When NbO5W (I4mm) is calculated with PBE, the a-axis lattice constant is 5.272 angstrom, the lattice parameter c is 9.392 angstrom, the theoretical density is 4.539 g/cm³, the mean NN distance is 1.881 angstrom, the shortest Nb nearest-neighbour distance is 1.922 angstrom and the longest Nb bond length in the first coordination shell is 1.952 angstrom. When GeN8Si2Zn4Zr (P1) is calculated with PW91, the theoretical bandgap energy is 2.3 eV.